Ga2 Te3 in Cc by a search for surface states (r2SCAN) => computed Eg(surface) 0.79 eV
Be1 O9 Si4 in C2 by a search for surface states (r2SCAN) => computed Eg(surface) 5.30 eV
Hf1 N2 Zn1 in P3m1 by a search for surface states (r2SCAN) => computed Eg(surface) 2.46 eV
Al7 N8 Sc1 in Cm by a search for surface states (r2SCAN) => computed Eg(surface) 2.31 eV
Mg3Be6Ga8Al2N16 in P-3m1 by a search for surface states (r2SCAN) => computed Eg(surface) 2.80 eV
AgMgBeAlTe4 in I-4, face: (1 0 2) by a search for surface states (r2SCAN+rVV10) => computed Eg(surface) 1.83 eV